Computed values

Compound  Case  Functional  Remark  O(film)–Ir(electrode) contacts per unit interface area [per nm²]  Shortest distance from a film oxygen atom to an electrode iridium atom [Å]  Average contact length d_avg from oxygen in the film to iridium in the electrode [Å]  Hf(film)–O(electrode) contacts per unit interface area [per nm²]  Shortest distance from a film hafnium atom to an electrode oxygen atom [Å]  Average contact length d_avg from hafnium in the film to oxygen in the electrode [Å]
(001)-oriented polar orthorhombic Hf0.5Zr0.5O2 (space group Pca2_1) between short-circuited oxygen-terminated IrO2(100) electrodes  6 cation planes thick, ordered alloy, rutile IrO2 strained to fit the film, abrupt single-domain model, polarization counted from cubic fluorite, polarity named as it started, at the interface that the polarization points toward  r2SCAN+rVV10  not checked against measurements; the film distorted out of its phase; the film reconstructed here  7.6  1.89  2.00  5.0  2.05  2.16